Formula  Space group  Case  Method  Remark  Result
bare Ru(0001) versus 4H-SiC(0001), with one H on each top Si atom  -  initial uptake of bis(ethylcyclopentadienyl)ruthenium after the inhibitor (dimethylamino)trimethylsilane (100 Pa; a full layer wherever it stays), precursor at 10 Pa  transition-state theory on optB88-vdW//r²SCAN+rVV10 (no better than guessing on published processes)  r2SCAN+rVV10 missed its lab check on sticking probabilities; first steps on ideal surfaces, not a film's selectivity; this approach missed its lab check on selectivity; uptake on H-terminated SiC is rough; uptake on Ru(0001) is rough  log10 of the uptake rate on Ru(0001) over that on H-terminated SiC (150 °C) 30.2; log10 of the uptake rate on Ru(0001) over that on H-terminated SiC (250 °C) 24.2; log10 of the uptake rate on Ru(0001) over that on H-terminated SiC (350 °C) 20.1
gaseous CCl2Br2  -  name: dibromodichloromethane  ωB97M-V//ωB97X-D3(BJ)  not checked against measurements  vertical first electron affinity 0.21 eV; electron affinity (adiabatic) 1.43 eV; vertical detachment energy of the anion 2.93 eV
(101) surface of α-cristobalite SiO$_{2}$ with a single-silanol density of 4.9 nm⁻²  -  C atom (in C3H10HfNO2; bonded to 2 H, N and C) of the adsorbed product of the step O-Hf(NEtMe)2(OH)* + H2O → O-Hf(NEtMe)(OH)2* + HNEtMe (earlier: Hf(NEtMe)4 binds at O-H and loses NEtMe as HNEtMe, then H2O replaces the grafted group's NEtMe with OH, releasing HNEtMe), coverage 0.61 per nm²  r²SCAN ΔSCF on r²SCAN+rVV10 geometries  its lab check passed, but had no case like this; the product may have lower forms  C 1s binding energy (referenced to the vacuum level of the adsorbate-free surface, calibrated to one measured line) 291.21 eV
Cl substituting for Ni at the Σ5 (210)[001] symmetric tilt grain boundary in CsCl-type NiAl  -  1.36 solute atoms per nm²  DFT-PBEsol  not checked against measurements  segregation energy relative to the equivalent site in bulk NiAl (negative if bound), most stable site -1.09 eV
pristine Co(0001)  -  surface Co atom (bonded to 9 Co, and to F of the adsorbate; level with the adsorbate-free surface's top heavy atom; one of 6 alike) beside reacted NF3 (split into N (on Co) and 3 × F (on Co)), coverage 1.19 per nm²  PBEsol ΔSCF on r²SCAN+rVV10 geometries  its lab check passed, but had no case like this; other products may be lower; about the mean of a spin-split line  Co 2p3/2 BE shift from the substrate signal -0.17 eV
H$_{2}$ adsorbed on O-precovered Ru(0001) with 7.9 O atoms per nm²  -  1.02 nm² cell  optB88-vdW//rev-vdW-DF2  the same calculation in rev-vdW-DF2 missed its lab check on clean surfaces; it may split as it lands  change in adsorption energy relative to the clean surface (positive = weaker binding) 0.18 eV
rock-salt ZrN  Fm-3m  C migration by the vacancy mechanism, path: the lowest for long-range travel, on N's site, paired with a vacancy of N  DFT (r2SCAN)  not checked against measurements  migration energy barrier 4.74 eV
amorphous InGaZnO_x (In/Ga/Zn molar ratio 3/2/1)  -  H atom (neighbours In at 1.93 Å (which has 5 O), In at 1.97 Å (5 O); nearest O at 2.66 and 2.67 Å) at an O vacancy holding one H (charge +1; as H on metal; the missing O was bonded to 2 In and 2 Ga; nearest metals Ga at 2.1 Å, In at 2.2 Å, In at 2.2 Å, Ga at 2.4 Å and In at 3.5 Å)  LAK on r²SCAN geometries  such values missed their lab check, which had only other elements; a learned potential made the glass; the sign means little, as η is near 1  electric quadrupole coupling constant C_Q of the ²H nucleus 0.032 MHz; EFG asymmetry parameter η 0.90
ZB gallium(III) arsenide  -  silicon–silicon complex ($\mathrm{Si_{As}}$–$\mathrm{Si_{Ga}}$), charge 0, C3v symmetry, local vibrational mode: the 2nd highest of 4, 2-fold degenerate  HSE06 at r²SCAN's lattice  -  harmonic mode frequency ω (64-site supercell, Brillouin zone sampled at one point) 399 cm^-1
Langmuir–Hinshelwood step MoH* + H* → Mo* + H$_{2}$* on Si-terminated Mo$_{3}$Si(110)  -  -  harmonic transition-state theory on r²SCAN+rVV10//rev-vdW-DF2  the same calculation in rev-vdW-DF2 missed its lab check on barriers; the saddle is only one stage's, and another may be higher; DFT didn't follow the whole path  log10 of the forward rate constant in site⁻¹ s⁻¹ at 200 °C and unit coverages 3.2; log10 of the forward rate constant in site⁻¹ s⁻¹ at 300 °C and unit coverages 5.0; log10 of the forward rate constant in site⁻¹ s⁻¹ at 400 °C and unit coverages 6.3; log10 of the backward rate constant in site⁻¹ s⁻¹ at 300 °C and unit coverages 6.2
rearranged model of amorphous Al$_{2}$O$_{3}$ with OH termination in which chlorine replaces 3.6 OH groups per square nanometer  -  1.11 nm² cell  RPBE//r²SCAN+rVV10  a rebuilt layer, which a real surface needn't reach; one patch of a glass that a learned potential made  vacuum-level shift ΔE$_{vac}$ from the unmodified surface, with the slab-interior potential as reference 2.30 eV
NbIr  Pmma, #51  -  RPBE  not checked against measurements; the lattice has imaginary phonons at 295 K in one or more functionals  combined area of the spin-up and spin-down Fermi surfaces 36.3 Å⁻²; average carrier speed at the Fermi level 5.04 ×10⁵ m/s; density of states at the Fermi level 0.818 states/(eV atom)
pristine Mo(110)  -  surface Mo atom (bonded to 10 Mo, and to N of the adsorbate; 0.1 Å above the adsorbate-free surface's top heavy atom) beside intact adsorbed NH3, coverage 0.89 per nm²  RPBE ΔSCF on r²SCAN+rVV10 geometries  -  molybdenum 3d5/2 electron binding energy below the Fermi level after calibration against a single experimental peak 227.81 eV; Mo 3d5/2 BE shift from the substrate signal -0.08 eV
underdense amorphous InGaZnO$_{4}$ of density 4.75 g/cm³  -  Zn atom (bonded to 4 O; 3.99 Å from the defect) at interstitial H (charge +1; as a hydroxyl; nearest metals Ga at 2.6 Å, In at 2.8 Å, Ga at 2.9 Å, Zn at 3.0 Å and Zn at 3.4 Å)  HSE06 on r²SCAN geometries  such values missed their lab check; a learned potential made the glass  ⁶⁷Zn NQCC (C_Q) 33.7 MHz
β-silicon nitride  P6$_{3}$/m, #176  sulfur replacing nitrogen ($\mathrm{S_{N}}$), charge +1, on the N site with 3 Si at 1.73 Å, atom: Si with 3 N at 1.69 to 1.70 Å and 1 S at 2.10 Å, 2.1 Å from the defect  PBEsol ΔSCF on r²SCAN geometries  such values missed their lab check; the frozen core may make Si's shifts 10 to 20% too large  Si 2p core-level shift relative to the perfect crystal 0.62 eV
AlN(0001), with NH2 on three in four of the top Al atoms and NH3 on the rest, after adsorbing 8.0 HF per nm²  -  removal of one surface atom as AlF3(g), 1.00 nm² cell  HSE06//r²SCAN+rVV10  not checked against measurements; an upper bound; the polar slab has an unscreened field  energy of removal at the most favourable site found, using surface ligands where any are needed 6.52 eV